Computed values

TbCrO$_{4}$ (Cmc2$_{1}$, orthorhombic) by r2SCAN+U (remark: 4f levels left out) -> calculated bandgap 0.62 eV
Ga3Te4I2Br9 (P1) by r2SCAN+rVV10 -> calculated bandgap 0.80 eV